crystal, symmetry, system, theory, remark, surface energy [J m-2]
CrTa11N12, No. 155, (10-11)-oriented surface, GGA-PBEsol, -, 3.19
RbSn3As3, No. 62, (102)-oriented surface, r2SCAN+rVV10, -, 0.48
Zr6AuIn, No. 200, (111)-oriented surface, r²SCAN, -, 1.81
Pr3Cu4Sn4, Immm, (121) surface, r²SCAN, -, 0.97
C6O3N6, P63/m, (10-12) surface, r2SCAN+rVV10, -, 0.11
LaPd6Cu6, Immm, (110) surface, r²SCAN, -, 1.50
Ba3Ge2S7, No. 14, (10-2)-oriented surface, r2SCAN+rVV10, -, 0.55
silver gallate, No. 122, (101)-oriented surface, r²SCAN, -, 1.04
Mn8CoNi9Al18, C2/m, (11-1) surface, r²SCAN, -, 1.64
In2Ga4O9, P-3c1, (10-10) surface, r²SCAN, -, 1.33
Ni8Si, I4/mmm, (301) surface, r²SCAN, -, 2.08
La4Mg, No. 139, (103)-oriented surface, r²SCAN, -, 0.79
ScSnO2, R-3m, (0001) surface, r²SCAN, -, 0.44
Pb3Bi(PO4)3, Cc, (010) surface, r²SCAN, -, 0.59
Ca5Si3, No. 140, (102)-oriented surface, GGA-PBEsol, -, 0.82
Cu2VO3(PO4), No. 9, (001)-oriented surface, r2SCAN+U+rVV10, may be polar, 0.82